r2SCAN+rVV10 run on monoclinic PbSiTe3 in C2/m, No. 12 finished: Vzz at the Pb nucleus = -15.2 ×10²¹ V/m², lead electric field gradient (EFG) asymmetry parameter = 0.91, Vzz at the Si nucleus = -2.66 ×10²¹ V/m², silicon electric field gradient (EFG) asymmetry parameter = 0.65
r2SCAN run on orthorhombic CoRh2Te2 in Ibam, No. 72 finished: Vzz at the Co nucleus = 5.40 ×10²¹ V/m², cobalt electric field gradient (EFG) asymmetry parameter = 0.65, size of the Co NMR quadrupolar coupling CQ = 54.9 MHz, Co NQR frequency ν_NQR (highest line) = 11.2 MHz, Vzz at the Rh nucleus = 5.90 ×10²¹ V/m², rhodium electric field gradient (EFG) asymmetry parameter = 0.43